r2SCAN+rVV10 gives magnesium and titanium co-doped zinc blende Al₀.₆₇Sc₀.₃₃N, 4.17 at.% Mg and 4.17 at.% Ti on the cation sublattice (unstressed, disorder represented by a single Al₂₈Sc₁₆Ti₂Mg₂N₄₈ quasirandom cell) (remark: the same calculation in HSE06 missed its lab check) a computed electronic band gap (counting any defect levels) of 2.88 eV.
DFT-PBEsol gives a single Cu adatom on V(110) a nearest-neighbor V distance at the saddle point of the minimum-barrier hop of 2.38 angstrom, a z_TS − z_top(clean) for the lowest-barrier hop of 1.90 angstrom, a Bader charge at the saddle point for the most favorable hop of -0.41 e and an adatom spin moment magnitude (Hirshfeld) at the lowest-barrier hopping saddle point of 0.00 μB.
HSE06-D3(BJ)//r2SCAN+rVV10 with a CCSD(T) cluster correction predicts that the etch step (*Ge)(*Si)GeH2 + H(g) → (*Si)GeH3 + *Ge• (H• breaking the Ge-Ge back bond; once the site has reacted with 1 H2) on (2×1)-reconstructed Si₀.₅Ge₀.₅(100) surface with each dimer atom terminated by one hydrogen atom (at a site with one Ge that starts bonded to H at 1.53, H at 1.54, Si at 2.39 and Ge at 2.43 Å, whose 2.43 Å bond breaks, 1.22 nm² cell) (remark: not checked against measurements; one random arrangement of the alloy) has a ΔE (separated reactants → product) of -0.95 eV.
ωB97M-V//ωB97X-D3(BJ) predicts that the electron-induced dipolar dissociation of gaseous MgCl(NiPr₂) into Cl⁻ and rearranged Mg(NiPr₂)⁺ (remark: not checked against measurements) has a 0 K thermochemical limit for the reaction of 7.79 eV.
r2SCAN+rVV10 gives the band of the Si-O stretch of OH bonded to Si (mixed with the motion of the slab's own bonds; the higher in wavenumber of 2 such; 3 modes per cell) at the reacting site before the step O-Hf(C5H5)2Cl* + H2O → O-Hf(C5H5)2(OH)* + HCl (earlier: HfCp2Cl2 binds at O-H and loses Cl as HCl) on α-cristobalite SiO2(101) with 4.9 single silanols per nm² (1.6 nm² cell) a ⟨d⟩ of the stretching bonds of 1.622 angstrom, an axial component of the bond's Cartesian interatomic force constant of 27.2 eV/Å² and a contribution of the assigned motion to the band of 60 %.
HSE06 on r2SCAN geometries gives the P-4m2 phase of GaAlAs₂ with magnesium substituted for 6.25% of its gallium atoms (6.8×10²⁰ dopants per cm³) (ordered alloy, periodic dopants in charge state q = 0, undoped lattice parameters from r2SCAN, w/o SOC) (remark: this method missed its lab check) a computed band gap change of the undoped host at the same hole concentration in a jellium background of -0.014 eV, an optical gap widening in a charged cell of the undoped host with as many holes and a uniform negative background of 0.247 eV, an optical mass m_opt with the acceptors replaced by host atoms and jellium at the same hole count of 0.468 m₀ and a ħω_p (unscreened, undoped host with jellium background, equal hole density) of 1.42 eV.
HISS predicts that S on O's site in β-Ga2O3 (C2/m) (on the O site with 3 Ga neighbours at a mean 1.91 Å, net spin 1 μB at charge +3 and 0 μB at charge +2) (remark: one charge is never the lowest (negative U); the host also self-traps holes; such barriers missed their lab check, and real ones can be far lower) has a classical barrier for hole capture at charge state +2 (configuration-coordinate diagram) of 0.00 eV and a Marcus barrier for hole capture in charge state +2 of 0.01 eV.
LAK on r2SCAN geometries predicts that an O atom (bonded to 2 In, 1 Ga and 1 Zn; to 1 In, 1 Ga and 1 Zn without the defect; 3.30 Å from the defect) at an O vacancy (charge +2; the missing O was bonded to 1 In and 2 Ga; nearest metals Ga at 1.8 Å, In at 2.4 Å, Ga at 2.7 Å, Ga at 3.2 Å and In at 3.6 Å) in amorphous In-Ga-Zn oxide (In:Ga:Zn = 1:1:2) (remark: such values missed their lab check; a learned potential made the glass) has a ¹⁷O quadrupole coupling C_Q (eQV_zz/h) of -3.16 MHz.
RPBE on r2SCAN geometries gives the recoil ejection of Cl from the surface of (111) face of silicon with one chlorine atom bonded to each outermost atom (50° off-normal (outward) kick at a random open azimuth on the outermost Cl atom, surface bond count 1 (Cl-Si), 1.15 nm² surface cell at 0 K) (remark: the same calculation in r2SCAN missed its lab check on differences between elements' cohesive energies) an energy cost of removing a neutral chlorine atom with all atomic positions fixed of 3.68 eV.
rev-vdW-DF2 predicts that adsorbed CH₂CH₂OH on the ruthenium (0001) surface already bearing 1.9 methylcyclopentadienyl groups per square nanometer (1.59 nm² surface supercell) (remark: this method missed its lab check on clean surfaces; the clean surface's cell may differ in width) has a change in adsorption energy relative to the clean surface (positive = weaker binding) of 0.27 eV.
r2SCAN on HSE06 geometries gives Os on Al's site in wurtzite AlN (P63mc) (charge +3, spin 1, about C3v symmetry, nucleus: N with 4 Al at 1.86 to 1.91 Å, 3.7 Å from the atom with the most spin, mean of 6 alike) a ¹⁴N quadrupole coupling constant e²qQ/h of 0.12 MHz and an atomic spin population (Voronoi partitioning) of 0.009 electrons.
optB88-vdW//rev-vdW-DF2 gives the dissociation step *CH₂CH₂C(O)CHCCCH → *CH₂CH₂CO + *CHCCCH on the (100) facet of Ir (remark: not checked against measurements) a reaction energy for separately adsorbed reactants and products of -0.46 eV.
r2SCAN ΔSCF predicts that an O atom (neighbours Ga at 1.88 Å (which has 4 O), Zn at 1.98 Å (4 O), Zn at 2.04 Å (4 O), In at 2.48 Å (6 O)) in amorphous In-Ga-Zn oxide (In:Ga:Zn = 1:2:1) (defect-free, quenched sample 6) (remark: not checked against measurements; a learned potential made the glass) has a ΔBE(O 1s) relative to the O mean in the defect-free film of 0.01 eV.
r2SCAN on HSE06 geometries gives indium incorporated on the hafnium sublattice in ferroelectric orthorhombic HfO₂ (charge +1, spin 1, about C1 symmetry, nucleus: O with 3 Hf at 2.11 to 2.25 Å and 1 O at 2.34 Å, 4.43 Å from the atom with the most spin) (remark: a lower, rearranged state exists; the electron may be partly the host's own) an oxygen-17 quadrupole coupling constant (QCC) of -5.25 MHz and an atomic spin population (Voronoi partitioning) of 0.395 electrons.
DFT-HSE06 gives the chlorine–scandium complex (Cl_{O}–Sc_{Zr}) in monoclinic ZrO₂ (P2₁/c) (charge -1, spin 1/2, on the O site with 3 Zr at a mean 2.09 Å, about C1 symmetry, nucleus: Zr with 6 O at 2.11 to 2.28 Å and 1 Cl at 2.44 Å, with the most spin) an atomic spin population (Voronoi partitioning) of 0.379 electrons, a net s-electron spin within the atom's projector augmented-wave sphere of 0.030 electrons and a N_d↑ − N_d↓ in the atom's PAW sphere of 0.280 electrons.
harmonic transition-state theory on optB88-vdW//rev-vdW-DF2 gives bond cleavage in BH₃* to yield BH₂* and H* on Rh(211) with an acetylacetonate adlayer of 1.7 ligands nm⁻² (1.78 nm² cell, acac: acetylacetonate) (remark: the same calculation in rev-vdW-DF2 missed its lab check on clean surfaces' barriers; an adsorbed state may be short-lived) a log10 of the reverse rate constant in s⁻¹ at 300 °C, per site at unit coverages of 8.5.